First-principles data

gaseous InMe2(OAc)⁻, doublet, rearranged, anion of: (acetato)dimethylindium by ωB97X-D3(BJ) -> ZPE correction 3.261 eV
amorphous InGaZnO_x (In/Ga/Zn molar ratio 10/1/1), In atom (bonded to 5 O at 2.07 to 2.17 Å) (the lower in coupling of 2 such), quenched sample no. 2, free of defects by LAK on r2SCAN geometries (remark: such values missed their lab check, which had only other elements; a learned potential made the glass) -> ¹¹⁵In C_Q 189 MHz
monoclinic As2Se3 (C2/m), Mg_i defect, using elemental reference phases for the atomic chemical potentials by rev-vdW-DF2 with HSE06 band edges (remark: a lower state may be missing; not checked against measurements) -> energy of defect formation with the Fermi level at the gap centre -1.49 eV, preferred defect charge q with the electron chemical potential at mid-gap 2 e
Ga2O3 with an amorphous structure, Ga atom (bonded to 4 O; 3.39 Å from the defect) at an O vacancy holding two H (charge 0; as two H on metals; the missing O was bonded to 3 Ga; nearest metals Ga at 1.6 Å, Ga at 1.8 Å, Ga at 2.7 Å, Ga at 2.8 Å and Ga at 3.4 Å) by DFT (r2SCAN) (remark: such values missed their lab check; a learned potential made the glass) -> ⁷¹Ga quadrupole coupling C_Q (eQV_zz/h) 35.0 MHz, η (EFG) 0.33
amorphous oxide of Ga and Zn in the atomic ratio 5:1, Ga atom (bonded to 4 O at 1.81 to 1.92 Å), quenched sample no. 2, free of defects by LAK on r2SCAN geometries (remark: such values missed their lab check; a learned potential made the glass; the sign means little, as η is near 1) -> ⁷¹Ga quadrupole coupling C_Q (eQV_zz/h) 14.7 MHz
thermal Ir ALD on Ir(211) using CpIr(CO)2 followed by NH3, doses: 10 Pa for 2 s then 100 Pa for 10 s, with 5 s purges by a mean-field microkinetic model on r2SCAN+rVV10//rev-vdW-DF2 (worse than guessing on published processes) (remark: this model missed its lab check; every site acts as a step edge in the model; the precursor already loosens a ligand as it lands; the model has no sink for the precursor's carbon, so any that stays limits growth; no growth of Ir, with solid C favoured; that may be false, as this functional puts deposition too far uphill; not yet steady) -> net growth per cycle of iridium at a deposition temperature of 100 °C 0.018 atoms/nm², net growth per cycle of iridium at a deposition temperature of 200 °C 0.069 atoms/nm²
C2H3F⁺ formation from gas-phase CH3CHF (e⁻ + CH3CHF → C2H3F⁺ + H + 2e⁻), parent molecule: 1-fluoroethyl radical by B2GP-PLYP-D3(BJ)//ωB97X-D3(BJ) (remark: not checked against measurements) -> thermodynamic threshold energy at 0 K 11.67 eV
tetragonal Sn2ZnY (P4/nmm), r2SCAN-relaxed structure by DFT (PBEsol) -> product of bulk resistivity and electron mean free path for current along a, with constant mean free path 12.9 ×10⁻¹⁶ Ω m², ρ₀λ product along c (constant mean free path approximation) 22.8 ×10⁻¹⁶ Ω m², resistivity scaling figure of merit ρλ (constant-λ approximation, from orientation-averaged σ) 15.1 ×10⁻¹⁶ Ω m²